DFT results

hydrogen transfer from adsorbed BHN(C(CH₃)(NCH₃))(CH₃) to the Ru(0001) surface leaving adsorbed BN(C(CH₃)(NCH₃))(CH₃)
functional: harmonic transition-state theory on RPBE//rev-vdW-DF2
log10 k_fwd (s⁻¹) at 200 °C: 11.6
log10 k_fwd (s⁻¹) at 300 °C: 12.0
log10 k_fwd (s⁻¹) at 400 °C: 12.2
log10 of the reverse rate coefficient in s⁻¹ per surface site at 300 °C, for unit coverages of the reacting species: 6.0

hydroxylated HfO₂ (monoclinic) (1̄11), 2.3 terminal + 2.3 bridging OH/nm^2, reaction O-H* + ZrCl4 → O-ZrCl3* + HCl (first ligand exchange), slab model with a 1.31 nm² lateral cell
functional: r2SCAN+rVV10
ΔZPE of the transition state relative to the separated reactants: -0.09 eV
ZPE correction to the reaction energy, separated reactants → separated products: -0.11 eV

SiH₂I adsorbate on the Si termination of TiSi(210) (axis convention b < c < a)
functional: rev-vdW-DF2
remark: this method missed its lab check; some starts fell apart, so it may be short-lived
formation energy w.r.t. SiH₄(g) + HI(g) + H₂(g): -2.16 eV

loss of one H from SiHOC(CH₃)(CHC(CH₃)(O))* to form SiOC(CH₃)(CHC(CH₃)(O))* and H* on copper (111)
functional: rev-vdW-DF2
transition-state Si–H bond length for the bond being broken: 2.02 Å
ν‡ (magnitude of the imaginary frequency, fixed slab): 598 1/cm
total net Bader charge of the adsorbed species in the TS geometry: -0.07 e
ZPVE correction to the forward barrier height: -0.10 eV

amorphous multicomponent oxide with In, Ga and Zn cations in a mole ratio of 1:1:4, Ga atom (neighbours O at 1.85, 1.86 and 1.88 Å; nearest metal Zn at 2.87 Å; 1.78 Å from the defect) with the most spin in its sphere at an O vacancy (charge +1; the missing O was bonded to 1 In, 1 Ga and 2 Zn; nearest metals Ga at 1.8 Å, Zn at 2.0 Å, In at 2.5 Å, Zn at 2.6 Å and Ga at 3.2 Å)
functional: HSE06 on r2SCAN geometries
remark: not checked against measurements; a learned potential made the glass; this method's Ga and In couplings were 30 to 70% too small in two measured radicals; the isotropic part lacks core polarization; this form is never the stable one in HSE06
isotropic ⁶⁹Ga hyperfine interaction A_iso: 1538 MHz
⁶⁹Ga hyperfine tensor eigenvalue closest to zero: 1470 MHz
⁶⁹Ga hyperfine principal value (intermediate in magnitude): 1472 MHz
⁶⁹Ga hyperfine principal value (largest in magnitude): 1671 MHz

amorphous In-Zn mixed oxide with a molar In-to-Zn ratio of 2:1, O atom (bonded to 3 In and 1 Zn; 3.47 Å from the defect) at an O vacancy holding two H (charge +2; as one H on metal and a hydroxyl; the missing O was bonded to 2 In and 2 Zn; nearest metals In at 2.0 Å, Zn at 2.1 Å, In at 2.7 Å, Zn at 3.3 Å and Zn at 3.4 Å)
functional: HSE06 on r2SCAN geometries
remark: such values missed their lab check; a learned potential made the glass
electric quadrupole coupling constant C_Q of the O-17 nucleus: -2.00 MHz

the gas-phase dissociative electron attachment e⁻ + MoCp(OH) → Mo(OH)⁻ + Cp
functional: B2GP-PLYP-D3(BJ)//ωB97X-D3(BJ)
remark: not checked against measurements
thermochemical reaction threshold ΔE(0 K): 3.72 eV

aqueous cleavage of the Si-Si bond of SiH2(OH)-SiH2PH2 (a cluster model of phosphorus-doped silicon) by water, 3 additional explicit water molecules, pure water, direct pathway without an adduct
functional: ωB97M-V/C-PCM//B3LYP-D4
remark: this method missed its lab check
complexation free energy at 25 °C (reactant complex minus separated reactants): 15.2 kJ/mol
free energy of the first transition state (Si–O bond formation, Si–Si bond breaking and hydrogen transfer) with respect to the isolated reactants at 25 °C: 112.0 kJ/mol
intermediate free energy referenced to the free reactants (bond broken, entering group bonded to the centre, 25 °C): 85.1 kJ/mol
TS2 free energy referenced to the free reactants (H-transfer step, T = 25 °C): 87.3 kJ/mol
Gibbs energy ΔG of the post-reactive complex relative to the reactants at infinite separation (25 °C): -86.1 kJ/mol